DFT results

1. 4Ha-TaSe₂, Pd_{Ta} center (site 1 of 3), substitution level 1/16: r2SCAN+D3(BJ) average distance from the dopant site to its 6 nearest neighbors 2.636 Å
2. rocksalt InAs [Fm3̄m, #225], Si_{As} center, 12.5% Si-doped: r²SCAN (remark: doubtful: the k-mesh, or the interpolation on it, may be too coarse) average distance from the dopant site to its 6 nearest neighbors 2.846 Å
3. VInF3 [Pm-3m], Mo substituting for V, 1 in 6: r²SCAN (remark: doubtful: the k-mesh, or the interpolation on it, may be too coarse) average distance from the dopant site to its 6 nearest neighbors 2.105 Å
4. TlCoB2O6 [R-3], Mn substituting for Co, 1 in 4: r²SCAN average distance from the dopant site to its 6 nearest neighbors 1.909 Å
5. ruthenium cobalt aluminum carbide RuCo₂AlC [P4/mmm, #123], Ge_{C} center, 25% Ge-doped: GGA-PBEsol average distance from the dopant site to its 6 nearest neighbors 2.401 Å, atomic volume change ΔΩ/Ω0 3.353 %
6. Sn₄AsSeS₂ [P2/m, #10], I_{S} center (site 1 of 2), substitution level 1/8: r²SCAN average distance from the dopant site to its 6 nearest neighbors 3.177 Å
7. lead niobium fluoride PbNbF₆ [Fm3̄m, #225], vanadium on the Nb site, substitution level 1/4: r²SCAN average distance from the dopant site to its 6 nearest neighbors 1.942 Å
8. hafnium zirconium niobium nitride HfZrNb₂N₄ [P1̄, #2], O_{N} center (next to 1 Hf, 3 Nb and 2 Zr), substitution level 1/16: r²SCAN (remark: doubtful: the cells may differ in a second way, such as a distortion that only some of them made, so their differences needn't come from the stated change) average distance from the dopant site to its 6 nearest neighbors 2.379 Å
9. hafnium niobium molybdenum nitride HfNb₃Mo₂N₆ [P3m1, #156], O_{N} center (site 5 of 6), 16.7% O-doped: r²SCAN (remark: doubtful: the result may have an error that comes from the set-up or the analysis) average distance from the dopant site to its 6 nearest neighbors 2.449 Å
10. δ3-MoN, Ge_{Mo} center (site 1 of 2), substitution level 1/16: r²SCAN (remark: doubtful: a reported test of magnetic order or of stability may not show what is said of it) average distance from the dopant site to its 6 nearest neighbors 2.310 Å
11. tantalum oxide Ta₂O₅ [Pmmn, #59], Y_{Ta} center, 12.5% Y-doped: r²SCAN average distance from the dopant site to its 6 nearest neighbors 2.282 Å, atomic volume change ΔΩ/Ω0 1.763 %
12. ruthenium copper oxide RuCu₃O₆ [R3̄, #148], Os_{Ru} center (site 2 of 2), substitution level 1/4: r²SCAN (remark: doubtful: the cells may be in different spin or electronic states, so their differences needn't come from the stated change) average distance from the dopant site to its 6 nearest neighbors 1.897 Å, atomic volume change ΔΩ/Ω0 0.860 %
13. barium yttrium oxide Ba₃Y₄O₉ [R3, #146], Pt_{Y} center (site 2 of 4), substitution level 1/8: r²SCAN (remark: doubtful: the result may have an error that comes from the set-up or the analysis) average distance from the dopant site to its 6 nearest neighbors 2.350 Å
14. Cr₂GaC MAX phase, Ge_{C} center, substitution level 1/8: r²SCAN (remark: doubtful: the cells may be in different spin or electronic states, so their differences needn't come from the stated change) average distance from the dopant site to its 6 nearest neighbors 2.277 Å, atomic volume change ΔΩ/Ω0 11.35 %
15. γ-WO₃, Y_{W} center (site 2 of 2), substitution level 1/8: r²SCAN average distance from the dopant site to its 6 nearest neighbors 2.203 Å, atomic volume change ΔΩ/Ω0 5.518 %
16. rutile RuO₂, Mn_{Ru} center, substitution level 1/8: r²SCAN average distance from the dopant site to its 6 nearest neighbors 1.917 Å
17. LiO8 [P-1], K substituting for Li, 1 in 4: r2SCAN+D3(BJ) average distance from the dopant site to its 6 nearest neighbors 2.731 Å, atomic volume change ΔΩ/Ω0 13.42 %
18. calcium titanate-type MgAl₂O₄, Re_{Mg} center, substitution level 1/6: r²SCAN (remark: doubtful: the cells may differ in a second way, such as a distortion that only some of them made, so their differences needn't come from the stated change) average distance from the dopant site to its 6 nearest neighbors 2.176 Å
19. trigonal BaSi₂, Ta_{Ba} center, 5.56% Ta-doped: r²SCAN average distance from the dopant site to its 6 nearest neighbors 2.685 Å, atomic volume change ΔΩ/Ω0 -1.788 %
20. NiAs-type AlP, O_{P} center, substitution level 1/24: r²SCAN (remark: doubtful: the result may have an error that comes from the set-up or the analysis) average distance from the dopant site to its 6 nearest neighbors 2.484 Å
21. lithium barium platinum oxide LiBa₂PtO₆ [Fm3̄m, #225], Pd_{Pt} center, substitution level 1/4: r²SCAN (remark: doubtful: two programs disagree under PBEsol) average distance from the dopant site to its 6 nearest neighbors 1.961 Å
22. silver zinc fluoride Ag₂ZnF₅ [Cc, #9], Cd_{Zn} center, substitution level 1/4: GGA-PBEsol average distance from the dopant site to its 6 nearest neighbors 2.282 Å, atomic volume change ΔΩ/Ω0 4.096 %
23. lanthanum platinum aluminum boride La₃Pt₉AlB₂ [P3̄m1, #164], Lu_{La} center (6-fold site), substitution level 1/6: r²SCAN (remark: doubtful: the cell, or its vacuum, may be too small for this result) average distance from the dopant site to its 6 nearest neighbors 2.986 Å
24. La₃NOS₂ [C2/m, #12], Cl_{S} center (6-fold site), substitution level 1/8: r²SCAN (remark: doubtful: a label or description may not fit the structure that was computed) average distance from the dopant site to its 6 nearest neighbors 3.183 Å
25. Ba-Pt-Au compound Ba₂Pt₅Au₅ [Pmmm, #47], Hg_{Au} center (next to 2 Au and 4 Pt), 10% Hg-doped: r²SCAN average distance from the dopant site to its 6 nearest neighbors 2.793 Å, atomic volume change ΔΩ/Ω0 0.734 %
26. magnesium vanadium oxide Mg₂VO₄ [Fd3̄m, #227], Pt_{Mg} center, substitution level 1/8: GGA-PBEsol (remark: doubtful) average distance from the dopant site to its 6 nearest neighbors 2.266 Å
27. HfZr2Ta3N6 [P3m1], Ru substituting for Ta (site 1 of 3), 1 in 12: r²SCAN (remark: doubtful: the result may have an error that comes from the set-up or the analysis) average distance from the dopant site to its 6 nearest neighbors 2.299 Å
28. indium nickel fluoride InNiF₆ [R3̄, #148], Cd_{In} center, substitution level 1/4: r²SCAN average distance from the dopant site to its 6 nearest neighbors 2.211 Å
29. ε-TaN [P6̄2m, #189], Cr_{Ta} center (6-fold site), 11.1% Cr-doped: r²SCAN (remark: doubtful: the cells may differ in a second way, such as a distortion that only some of them made, so their differences needn't come from the stated change) average distance from the dopant site to its 6 nearest neighbors 2.163 Å
30. niobium selenide NbSe₂ [P6₃/mmc, #194], Re_{Nb} center (site 1 of 2), substitution level 1/12: r2SCAN+D3(BJ) (remark: doubtful: a reported test of magnetic order or of stability may not show what is said of it) average distance from the dopant site to its 6 nearest neighbors 2.557 Å
31. barium arsenide Ba₄As [Pm3̄m, #221], Ge_{As} center, 12.5% Ge-doped: r²SCAN average distance from the dopant site to its 6 nearest neighbors 3.299 Å
32. tin bismuth antimonide Sn₅BiSb₄ [Fmmm, #69], As_{Sn} center (next to 1 Bi and 5 Sb), substitution level 1/15: r²SCAN (remark: doubtful: the cell, or its vacuum, may be too small for this result) average distance from the dopant site to its 6 nearest neighbors 3.061 Å